When neutral Sb_i in CaScSb [P4/nmm, tetragonal] (24 atoms per supercell) is calculated with WC, the density of states N(E) averaged over approximately EF ± 0.4 eV is 0.923 states/eV per atom.
We ran DFT (PBEsol) on neutral Sc_Cu in ScCuZnAl [F-43m, cubic] (32 atoms per supercell) and found that its density of states N(E) averaged over approximately EF ± 0.4 eV is 0.418 states/eV per atom.
We ran HSE06 hybrid DFT on neutral V_Ti in TiWCoPt [Pmmm, orthorhombic] (32 atoms per supercell) and found that its density of states N(E) averaged over approximately EF ± 0.4 eV is 0.656 states/eV per atom.
We ran HSE06 hybrid DFT on Pd_Pt (next to 6 Bi) in Pt2Bi3Te [P-3, trigonal] (substituted fraction x = 1/12) (remark: doubtful) and found that its density of states N(E) averaged over approximately EF ± 0.4 eV is 0.376 states/eV per atom.
When Ta_Hf in HfNbAu [P4/nmm, tetragonal] (substituted fraction x = 1/8) is calculated with r2SCAN-L, the density of states N(E) averaged over approximately EF ± 0.4 eV is 0.781 states/eV per atom.
When Ga_B in β-tungsten monoboride [Cmcm, orthorhombic] (substituted fraction x = 1/14) is calculated with SOGGA, the density of states N(E) averaged over approximately EF ± 0.4 eV is 0.379 states/eV per atom.
We ran r2SCAN+rVV10 on Co13Au2Ni12 [Cm, monoclinic] (close dopant pair) and found that its density of states N(E) averaged over approximately EF ± 0.4 eV is 0.884 states/eV per atom, its spin polarization ratio near the Fermi energy is -69.41 %, its total spin magnetic moment of the cell is 32.71 μ_B and its maximum local spin moment is 2.006 μ_B.
We ran r2SCAN meta-GGA on W substituting for Ti (site 3 of 3) in Ti5Pd [Cmmm] (10% W) and found that its density of states N(E) averaged over approximately EF ± 0.4 eV is 1.098 states/eV per atom.